Calculated properties

Crystal & Case & Functional & Remark & Result \\
\hline
NaCl-type MgO with 1 Ca substituted for Mg per 16 formula units & stress-free, space group Im-3m, pseudocubic axes a ≤ b ≤ c & PBEsol on r2SCAN+rVV10 geometries & not checked against measurements & mean Born effective charge of Mg along a 1.98 e; mean Born effective charge of Mg along b 1.98 e; mean Born effective charge of Mg along c 1.98 e; mean Born effective charge of Ca along a 2.30 e; mean Born effective charge of Ca along b 2.30 e; mean Born effective charge of Ca along c 2.30 e \\
Mg/W-substituted SrTiO$_3$ in the perovskite structure (1 Ti-site Mg and 1 Ti-site W per 4 f.u.) & lowest arrangement found, stress-free, space group P-1, pseudocubic axes a ≤ b ≤ c & PBEsol on r2SCAN+rVV10 geometries & not checked against measurements; its symmetry isn't settled & mean Born effective charge of Mg along a 2.76 e; mean Born effective charge of Mg along b 2.76 e; mean Born effective charge of Mg along c 2.78 e; mean Born effective charge of W along a 6.64 e; mean Born effective charge of W along b 6.64 e; mean Born effective charge of W along c 9.15 e \\
periodic (111) heterostructure of alternating B1-phase MgO and BeO layers & 2 and 1 cation planes in turn, stress-free, space group Pc, pseudocubic axes a ≤ b ≤ c & PBEsol on r2SCAN+rVV10 geometries & not checked against measurements; the rock-salt cell is probably only metastable; the rock-salt cell is far from its ideal form; functionals give different space groups & mean Born effective charge of Mg along a 1.99 e; mean Born effective charge of Mg along b 1.99 e; mean Born effective charge of Mg along c 2.00 e; mean Born effective charge of Be along a 1.68 e; mean Born effective charge of Be along b 1.68 e; mean Born effective charge of Be along c 1.90 e \\